First-principles data

When a sheet of HfSeO (+2% biaxial strain in its plane) is calculated with CHGNet 0.3.0+D3(BJ) (machine-learned potential), the minimum optical phonon frequency ω$_{min}$ at the Γ point (imaginary modes negative) is 85.30 1/cm.
When rhombohedral LiO$_{3}$P (R3m) is calculated with PBE+D3(BJ), the minimum optical phonon frequency ω$_{min}$ at the Γ point (imaginary modes negative) is -68.00 1/cm, the average high-frequency dielectric constant is 2.216, the long-wavelength index of refraction (isotropic average) is 1.489 and the optical birefringence (extraordinary minus ordinary) is -0.118.
We ran PET-OMat-S (machine-learned potential) on cubic spinel Mn3O4 (Fd-3m) and found that its minimum optical phonon frequency ω$_{min}$ at the Γ point (imaginary modes negative) is -534.5 1/cm.
When trigonal MgSTe$_{5}$Zn$_{5}$ (P3m1) is calculated with PET-MAD-S 1.6 (machine-learned potential), the minimum optical phonon frequency ω$_{min}$ at the Γ point (imaginary modes negative) is 24.92 1/cm.
Experimentally, N4Si3 (amorphous) has an electronic permittivity of 3.8. We ran PBE on willemite-II N$_{4}$Si$_{3}$ (I-43d) and found that its minimum optical phonon frequency ω$_{min}$ at the Γ point (imaginary modes negative) is 276.3 1/cm and its average high-frequency dielectric constant is 4.707.
We ran PET-OMAD-S (machine-learned potential) on trigonal ordered Cd$_{0.5}$Hg$_{0.5}$Se (P3m1) and found that its minimum optical phonon frequency ω$_{min}$ at the Γ point (imaginary modes negative) is 23.66 1/cm.
We ran MACE-MPA-0 (machine-learned potential) on tetragonal I$_{6}$NaRb$_{2}$Sb (P4/mmm) and found that its minimum optical phonon frequency ω$_{min}$ at the Γ point (imaginary modes negative) is -55.78 1/cm.
We ran r2SCAN on cubic In$_{2}$Pt (Fm-3m) (-1% biaxial strain in the (001) plane) and found that its minimum optical phonon frequency ω$_{min}$ at the Γ point (imaginary modes negative) is 132.9 1/cm.
We ran MACE-MPA-0 (machine-learned potential) on B2 TiRu (Pm-3m) (+2.4% biaxial strain in the (111) plane) and found that its minimum optical phonon frequency ω$_{min}$ at the Γ point (imaginary modes negative) is 186.6 1/cm.
We ran MACE-MPA-0 (machine-learned potential) on tetragonal CrO$_{5}$P (P4/n) (remark: doubtful: it relaxed to a cell whose proportions differ from the given one's by over 8%) and found that its minimum optical phonon frequency ω$_{min}$ at the Γ point (imaginary modes negative) is 96.05 1/cm.
When orthorhombic ordered Sn$_{0.5}$Ge$_{0.1}$Si$_{0.4}$ (Imm2) is calculated with LDA, the minimum optical phonon frequency ω$_{min}$ at the Γ point (imaginary modes negative) is 53.24 1/cm.
We ran SevenNet-0 (machine-learned potential) on trigonal CrN$_{3}$TiV (P3m1) (remark: doubtful: it relaxed to a cell whose proportions differ from the given one's by over 8%) and found that its minimum optical phonon frequency ω$_{min}$ at the Γ point (imaginary modes negative) is -32.18 1/cm.
When monoclinic Br$_{2}$Cl$_{2}$CuGa (Cm) is calculated with LDA, the minimum optical phonon frequency ω$_{min}$ at the Γ point (imaginary modes negative) is 45.35 1/cm.
When trigonal HfN$_{3}$TiV (P3m1) is calculated with PET-OMAD-S (machine-learned potential), the minimum optical phonon frequency ω$_{min}$ at the Γ point (imaginary modes negative) is 129.8 1/cm.
When monoclinic GeN$_{8}$Si$_{4}$Zr (Pm) is calculated with PET-OMat-S (machine-learned potential), the minimum optical phonon frequency ω$_{min}$ at the Γ point (imaginary modes negative) is 74.38 1/cm.
We ran BLYP on L12 Ga$_{3}$Lu and found that its minimum optical phonon frequency ω$_{min}$ at the Γ point (imaginary modes negative) is 78.75 1/cm.
We ran PET-MAD-S 1.6 (machine-learned potential) on tetragonal O$_{2}$Ru (P4$_{2}$/mnm) (+1% uniaxial strain along [001], other dimensions held) and found that its minimum optical phonon frequency ω$_{min}$ at the Γ point (imaginary modes negative) is 178.8 1/cm.
When rhombohedral C$_{5}$Si$_{4}$Ta (R3m) is calculated with PET-MAD-S 1.6 (machine-learned potential), the minimum optical phonon frequency ω$_{min}$ at the Γ point (imaginary modes negative) is 95.67 1/cm.
When tetragonal BaTe$_{2}$ (I4/mcm) (-1% biaxial strain in the (001) plane) is calculated with PBE, the minimum optical phonon frequency ω$_{min}$ at the Γ point (imaginary modes negative) is -30.13 1/cm.
We ran PET-MAD-S 1.6+D3(BJ) (machine-learned potential) on cubic F$_{6}$GeKNa (F-43m) and found that its minimum optical phonon frequency ω$_{min}$ at the Γ point (imaginary modes negative) is 45.41 1/cm.
We ran MACE-MPA-0+D3(BJ) (machine-learned potential) on t-Te (-1.5% uniaxial strain along [11-20]) (remark: doubtful: it relaxed to a cell whose proportions differ from the given one's by over 8%) and found that its minimum optical phonon frequency ω$_{min}$ at the Γ point (imaginary modes negative) is 68.32 1/cm.
When hexagonal B$_{2}$Sc (P6/mmm) (on the lattice of YB2) is calculated with CHGNet 0.3.0 (machine-learned potential), the minimum optical phonon frequency ω$_{min}$ at the Γ point (imaginary modes negative) is 108.8 1/cm.
When a 2D sheet of S$_{4}$TaW (-0.75% uniaxial strain in its plane, at right angles to a shortest lattice vector) is calculated with PBEsol, the minimum optical phonon frequency ω$_{min}$ at the Γ point (imaginary modes negative) is 115.3 1/cm.
We ran PBEsol on tetragonal AlO$_{4}$Ta (P-4m2) and found that its minimum optical phonon frequency ω$_{min}$ at the Γ point (imaginary modes negative) is -59.77 1/cm.